## Ru_5 on TiN(111):O, with O in all sites of the next N layer, unreacted with the surface
DFT-PBEsol results
remark: the same calculation in r2SCAN+rVV10 missed its lab check; an idealized termination
energy of the heaped or upright form less the flat-lying form: -1.02 eV

## a 6-atom Al cluster on monolayer WS2, unreacted with the surface
r²SCAN+rVV10 results
remark: this method missed its lab check; a larger cell may hold a lower, longer shape
energy of the heaped or upright form less the flat-lying form: -0.77 eV

## a 6-atom Rh cluster on W(110), unreacted with the surface
RPBE results
remark: the same calculation in r2SCAN+rVV10 missed its lab check
energy of the heaped or upright form less the flat-lying form: 3.19 eV

## Pt_6 on clean β-Mo2N(001), unreacted with the surface
DFT-PBEsol results
remark: the same calculation in r2SCAN+rVV10 missed its lab check
energy of the heaped or upright form less the flat-lying form: 0.56 eV

## a 2-atom Al cluster on Si(111), with one CH3 on each top Si atom, unreacted with the surface
DFT-PBEsol results
remark: the same calculation in r2SCAN+rVV10 missed its lab check
energy of the heaped or upright form less the flat-lying form: 0.16 eV

## a 4-atom Bi cluster on monolayer h-BN, unreacted with the surface
HSE06+D3(BJ)//r²SCAN+rVV10 results
remark: the same calculation in r2SCAN+rVV10 missed its lab check
energy of the heaped or upright form less the flat-lying form: -1.57 eV

## GaN(10-10)-supported Al_4 cluster (bare support), unreacted with the surface
r²SCAN+rVV10 results
remark: this method missed its lab check; the program warned about an electronic state
energy of the heaped or upright form less the flat-lying form: 1.94 eV

## monolayer WSe2 with an adsorbed Mg_2 cluster, unreacted with the surface
r²SCAN+rVV10 results
remark: this method missed its lab check; the heaped form may be barely stable, or a saddle
energy of the heaped or upright form less the flat-lying form: 0.29 eV

## adsorbed Co cluster of size n = 6 on Pt(111), unreacted with the surface
r²SCAN+rVV10 results
remark: this method missed its lab check; includes a change of the slab's own moment
energy of the heaped or upright form less the flat-lying form: 0.76 eV

## 4-atom W cluster on bare distorted cubic TaN(100), unreacted with the surface
RPBE results
remark: the same calculation in r2SCAN+rVV10 missed its lab check; rests on an intact structure that is metastable against reacting with the surface; a soft, vacancy-free slab, unlike the real crystal
energy of the heaped or upright form less the flat-lying form: 1.29 eV

## palladium cluster containing 4 atoms on alpha-cristobalite SiO2(101), single silanol density 4.9 per nm², unreacted with the surface
r²SCAN+rVV10 results
remark: this method missed its lab check; may include a change of the surface itself; the flat form isn't level
energy of the heaped or upright form less the flat-lying form: -1.53 eV

## Cu_5 supported on β-Si3N4 (10-10) with 4.5 NH2 per nm² and 4.5 NH per nm², unreacted with the surface
rev-vdW-DF2 results
remark: the same calculation in r2SCAN+rVV10 missed its lab check
energy of the heaped or upright form less the flat-lying form: -0.08 eV